DFT results

Task: estimate the PBEsol result for PdCu$_2$Mg$_6$ (space group P-3m1, #164).
Answer: volume per atom 17.2 A^3/atom

Q: What does PBEsol give for AlCuNi (space group Cmcm, #63)?
A: The frequency of the lowest Γ-point optical mode (negative values denote imaginary frequencies) is 92.61 cm⁻¹.

Task: estimate the PBEsol result for In$_5$N$_3$P$_2$ (space group R-3m, #166).
Answer: enthalpy of formation 0.23 eV atom⁻¹

Q: What does r²SCAN give for AlScN$_2$ (space group P4/nmm, #129)?
A: The a-axis length is 3.081 angstrom, the lattice parameter c is 8.440 angstrom, the theoretical density is 4.143 g/cm3 and the ⟨d$_{NN}$⟩ is 2.007 angstrom.

Task: estimate the r²SCAN result for LaScO3 (space group P21/m).
Answer: enthalpy of formation -3.74 eV atom⁻¹

Q: What does SCAN give for manganese diselenide (space group P6$_3$/mmc, #194) (on the lattice of VSe2)?
A: The magnetic moment is 1.00 Bohr magnetons per atom.
Experiment gives MnSe2 (P-3m1) a saturation moment per atom of 1.3 μB (monolayer, film, approximate, MBE-grown on GaSe-seeded GaAs).

Q: What does LDA give for iron monosulfide (space group P4/nmm, #129) (-2% uniaxial strain along [100])?
A: The frequency of the lowest Γ-point optical mode (negative values denote imaginary frequencies) is 256.5 cm⁻¹.

Task: estimate the r²SCAN result for orthorhombic CdZn3TeSSe2 (space group Amm2).
Answer: calculated VBM–CBM gap 0.50 eV